First-principles data

r2SCAN+rVV10 predicts that F2/Si0.5Ge0.5(100) with OH bonded to the dimer Si and H bonded to the dimer Ge, alternating from side to side along the row (coverage 0.82 per nm², reacted: split into 2 × F (on Si), 1 F-F bond opened) (remark: one random arrangement of the alloy) has a shortest bond from adsorbate F to surface Si of 1.59 Å.